Simulation summary

* surface-fluorinated (-111)-oriented monoclinic HfO$_2$ (fluorine areal density 18.3 nm⁻²), surface Hf atom (bonded to 5 F and 3 O; 2.0 Å below the adsorbate-free surface's top heavy atom) beside intact adsorbed SiMe3(OMe), adsorption density 0.76 nm⁻²: PBEsol ΔSCF on r2SCAN+rVV10 geometries (remark: its lab check passed, but had no case like this; the surface is metastable, as it has a lower form; a bond of the surface opens; less sure for a transition metal in a compound) hafnium 4f7/2 core-electron binding energy shift (ΔCEBE) from the same level in the substrate 0.73 eV